First-principles data

Task: estimate the DFT-LDA result for CsRbNa2Se2 [P4mm] (remark: without LO-TO splitting).
Answer: top optical phonon 205 cm⁻¹

Task: estimate the GGA-PBEsol result for Pb3ZnSeTe3 [Amm2] (remark: without LO-TO splitting).
Answer: top optical phonon 152 cm⁻¹

Q: What does PET-OMAD-S+D3(BJ) (machine-learned potential) give for Cd3STe2 [Imm2] (-3% biaxial strain parallel to (001), zero out-of-plane strain) (remark: without LO-TO splitting)?
A: The top optical phonon is 308 cm⁻¹.

Task: estimate the GGA-PBEsol result for Mo2NbSi2 [P4/mbm] (remark: without LO-TO splitting).
Answer: top optical phonon 455 cm⁻¹

Task: estimate the HSE result for MoSi2-type Cr2Al (remark: without LO-TO splitting).
Answer: top optical phonon 445 cm⁻¹

Q: What does r2SCAN+D3(BJ) give for Se [C2/m] (at 4 GPa) (remark: without LO-TO splitting)?
A: The top optical phonon is 173 cm⁻¹.
Experimentally, Se (trigonal, P3121) at ambient pressure has a highest zone-centre phonon of 237 cm⁻¹ (A1 mode, Raman scattering).

Q: What does GGA-PBEsol give for MnCo [Pmma] (under 4 GPa pressure) (remark: without LO-TO splitting)?
A: The top optical phonon is 332 cm⁻¹.

Q: What does GGA-PBEsol give for Cd4Hg2S3TeSe2 [Cm] (-1.2% equibiaxial strain in (001)) (remark: without LO-TO splitting)?
A: The top optical phonon is 286 cm⁻¹.

Task: estimate the r²SCAN result for Ca3PtO4 [I4/mmm] (remark: without LO-TO splitting).
Answer: top optical phonon 737 cm⁻¹

Task: estimate the r²SCAN result for CaIrMnSi2 [I-4m2] (remark: without LO-TO splitting).
Answer: top optical phonon 392 cm⁻¹

Q: What does PET-MAD-S 1.6 (machine-learned potential) give for BaRaPd2O6 [P3m1] (remark: without LO-TO splitting)?
A: The top optical phonon is 586 cm⁻¹.

Task: estimate the PET-MAD-S 1.6 (machine-learned potential) result for NiAs-type SnCu (+2% equibiaxial strain in (0001)) (remark: without LO-TO splitting).
Answer: top optical phonon 235 cm⁻¹

Q: What does r²SCAN give for BaCaAuBi [F-43m] (remark: without LO-TO splitting)?
A: The top optical phonon is 126 cm⁻¹.

Task: estimate the r²SCAN result for LiCa2AgBr6 [R3] (+1.5% [1-100] uniaxial strain) (remark: without LO-TO splitting).
Answer: top optical phonon 226 cm⁻¹

Task: estimate the GGA-PBEsol result for ScZnRhO4 [Imma] (remark: without LO-TO splitting).
Answer: top optical phonon 637 cm⁻¹

Task: estimate the GGA-PBEsol result for Al2TaC3 [P-3m1] (remark: without LO-TO splitting).
Answer: top optical phonon 670 cm⁻¹